When Cs2SnS3 (space group Cmcm) is calculated with r2SCAN+rVV10, the D_calc is 4.00 g/cc, the energy above the lowest-energy combination of other phases is 26 meV per atom and the cohesive energy is 3.51 eV atom⁻¹. We ran DFT-r2SCAN on BaZn13 (space group Fm-3c) and found that its D_calc is 7.24 g/cc, its energy above the lowest-energy combination of other phases is -51 meV per atom, its cohesive energy is 1.73 eV atom⁻¹ and its total DOS at the Fermi energy is 0.15 per eV per atom. When NaTaO3 (perovskite type, Pnma) is measured, the density is 7.119 g/cm³ (X-ray cell volume). We ran r2SCAN+rVV10 on sodium tantalum oxide (space group R3c) and found that its D_calc is 7.14 g/cc and its cohesive energy is 6.54 eV atom⁻¹. When RhSe3 (space group C2/m) is calculated with r2SCAN+D4, the D_calc is 6.53 g/cc and the total DOS at the Fermi energy is 0.475 per eV per atom. We ran optB86b-vdW on TlGe3TeI5 (space group P21/m) and found that its D_calc is 5.56 g/cc and its energy above the lowest-energy combination of other phases is 36 meV per atom. As measured, Cs2ZrCl6 (Fm-3m) has a density of 3.33 g/cm³ (cubic). When Cs2ZrCl6 (space group Fm-3m) is calculated with DFT-r2SCAN, the D_calc is 3.26 g/cc, the energy above the lowest-energy combination of other phases is -162 meV per atom and the cohesive energy is 3.98 eV atom⁻¹. We ran DFT-PBEsol on Mg4Pt4Ag2Ge5 (space group I-4) and found that its D_calc is 8.69 g/cc and its total DOS at the Fermi energy is 0.43 per eV per atom. We ran DFT-r2SCAN on AlB2-type CaGa2 and found that its D_calc is 4.35 g/cc, its energy above the lowest-energy combination of other phases is 20 meV per atom, its cohesive energy is 3.17 eV atom⁻¹ and its total DOS at the Fermi energy is 0.45 per eV per atom. When Ba2Ag2O (space group P-3m1) is calculated with DFT-r2SCAN, the D_calc is 6.06 g/cc and the cohesive energy is 3.53 eV atom⁻¹. When Pb(SCN)Cl (space group P-1) is calculated with DFT-r2SCAN, the D_calc is 4.38 g/cc, the energy above the lowest-energy combination of other phases is 178 meV per atom and the cohesive energy is 4.27 eV atom⁻¹. We ran DFT-r2SCAN on KAgZnS2 (space group P3m1) and found that its D_calc is 4.04 g/cc and its cohesive energy is 3.01 eV atom⁻¹. We ran DFT-r2SCAN on ReTc3 (space group P63/mmc) and found that its D_calc is 13.91 g/cc, its energy above the lowest-energy combination of other phases is 4 meV per atom, its cohesive energy is 6.58 eV atom⁻¹ and its total DOS at the Fermi energy is 0.90 per eV per atom.